DFT results

MACE-MPA-0+D3(BJ) (machine-learned potential) run on MgGa4O7 in C2/c finished: cell volume per atom = 12.5 A^3/atom
r2SCAN run on wurtzite BeO, +2% biaxial strain parallel to (10-10) finished: low-frequency dielectric constant = 7.3; vs expt.: unstrained BeO (P63mc): static permittivity 6.4 (298 K, at 10 GHz)